barium cobalt gallium nitride BaCoGaN2 (R-3m)
functional: r2SCAN
formation energy from the elements: -0.30 eV/atom

lithium aluminum oxide LiAlO2 (Pmmn)
functional: HSE06
E (HSE06): 227 GPa
modulus of rigidity from HSE06: 91 GPa
HSE06 bulk modulus: 149 GPa
specific modulus: 66.7 GPa cm³/g

Ni3GeS5 (P-1)
functional: r2SCAN+rVV10
magnetic moment per atom: 0.00 μB/atom

Co2TaAl (Fm-3m)
functional: r2SCAN+rVV10
V/N: 12.9 A^3/atom

MgSb2SiTe6 (Pnma)
functional: r2SCAN+rVV10
V/N: 34.0 A^3/atom

Al5BiP4 (Amm2)
functional: r2SCAN+rVV10
magnetic moment per atom: 0.00 μB/atom

Cs7LiSi8 (Pa-3)
functional: HSE06
calculated electronic band gap: 1.99 eV

2H-InCuO2
functional: r2SCAN+U+rVV10
K0: 143 GPa

manganese iron scandium oxide MnFeSc2O6 (P2_1/m)
functional: r2SCAN+U
G: 80 GPa
Young's modulus of elasticity: 210 GPa

intermetallic Ni3In2 (P6_3/mmc), non-spin-polarized
functional: r2SCAN+rVV10
formation energy from the elements: -0.16 eV/atom

potassium tin telluride K2SnTe5 (I4/mcm), (100) surface
functional: r2SCAN
surface formation energy: 0.18 J/m2

V2OS3 (Pm)
functional: r2SCAN+rVV10
V/N: 15.4 A^3/atom

scandium iridium boride ScIr3B (Pm-3m), (210) surface
functional: r2SCAN
surface formation energy: 2.38 J/m2

copper magnesium oxide Cu7MgO8 (P-1)
functional: r2SCAN+U+rVV10
formation energy from the elements: -1.06 eV/atom

sodium gallium chromium oxide NaGaCr2O4 (P-3m1)
functional: r2SCAN+U
V/N: 10.7 A^3/atom

Rb2NH2Cl (Cmcm)
functional: r2SCAN+rVV10
mass density: 3.19 g/cc
energy relative to competing phases: -2 meV/atom
atomization energy per atom: 3.13 eV/atom